Simulation summary

CaYGaSi (No. 38)
functional: optB86b-vdW
E_f: -0.67 eV per atom

Sc2GaN3 (No. 12)
functional: r2SCAN
E_f: -1.48 eV per atom

Zr2Au (No. 12)
functional: r2SCAN+SOC
remark: doubtful: it includes the strain energy of another functional's geometry
E_f: -0.49 eV per atom

Ag2ZnGeS2Te2 (Fmm2)
functional: PET-OMAD-S (machine-learned potential)
E_f: -0.20 eV per atom

NaSrSb (No. 216)
functional: PBEsol+D3
E_f: -0.81 eV per atom

Ba2HgBiSb (No. 11)
functional: BLYP
E_f: -0.90 eV per atom

In2Ga2NAs3 (No. 8)
functional: vdW-DF-C09
E_f: -0.19 eV per atom

Ba2MgS2I2 (I4/mmm)
functional: LAK
E_f: -2.13 eV per atom

La3AsPSe (No. 15)
functional: LDA
remark: doubtful: it includes the strain energy of another functional's geometry
E_f: -1.77 eV per atom

ZrTi2Pd3Zn6 (Imm2)
functional: HSE06
E_f: -0.48 eV per atom

TiV2Ru (No. 71)
functional: SOGGA
E_f: -0.36 eV per atom

Ba2Se2S (No. 2)
functional: rVV10
remark: doubtful: it includes the strain energy of another functional's geometry
E_f: -1.64 eV per atom